{"formula": "NbAu3", "sg": "Pmmn", "xc": "HSE06", "energy of formation [eV/atom]": -0.05}
{"formula": "monoclinic K2BaCd2S4", "sg": "#12", "xc": "PET-MAD-S 1.6 (machine-learned potential)", "energy of formation [eV/atom]": -1.39}
{"formula": "rhombohedral HfZr7C4O", "sg": "#160", "xc": "HSE06", "energy of formation [eV/atom]": -1.16}
{"formula": "cubic Zr2Co6B", "sg": "#225", "xc": "SevenNet-0 (machine-learned potential)", "energy of formation [eV/atom]": -0.32}
{"formula": "cubic NaNiF3", "sg": "#221", "xc": "PBEsol", "energy of formation [eV/atom]": -2.05}
{"formula": "orthorhombic CoTl2", "sg": "#70", "xc": "BEEF-vdW", "remark": "doubtful: it includes the strain energy of another functional's geometry", "energy of formation [eV/atom]": 0.41}
{"formula": "rhombohedral Ge3Sn4", "sg": "#161", "xc": "r²SCAN", "energy of formation [eV/atom]": 0.25}
{"formula": "monoclinic Mg3P2", "sg": "#12", "xc": "HSE06", "remark": "doubtful: two programs disagree under PBEsol", "energy of formation [eV/atom]": -0.73, "experiment": "Mg3P2 (Ia-3): formation enthalpy = -464.6 kJ/mol (298 K, relative to white phosphorus)"}
{"formula": "cubic FeAg3", "sg": "#221", "xc": "WC", "remark": "not the ground state", "energy of formation [eV/atom]": 0.39}
{"formula": "cubic CrIn", "sg": "#227", "xc": "r²SCAN+rVV10", "energy of formation [eV/atom]": 0.21}
{"formula": "L12 Cu3Al", "sg": "Pm-3m", "xc": "r²SCAN", "remark": "doubtful: it includes the strain energy of another functional's geometry", "energy of formation [eV/atom]": -0.19, "experiment": "Cu3Al (phase not stated): formation enthalpy = -16.8 kcal/mol (298 K)"}
{"formula": "trigonal HgAsP", "sg": "#156", "xc": "PBEsol", "energy of formation [eV/atom]": 0.09}
{"formula": "trigonal BaSrMgH6", "sg": "#156", "xc": "LAK", "energy of formation [eV/atom]": -0.55}
{"formula": "monoclinic Cs2BiSbO4", "sg": "#5", "xc": "LDA", "energy of formation [eV/atom]": -1.49}
{"formula": "cubic Cu2ZnO4", "sg": "#227", "xc": "LDA", "remark": "doubtful: it includes the strain energy of another functional's geometry", "energy of formation [eV/atom]": -0.91}
{"formula": "rhombohedral CsLiInBi", "sg": "#160", "xc": "r²SCAN", "energy of formation [eV/atom]": -0.44}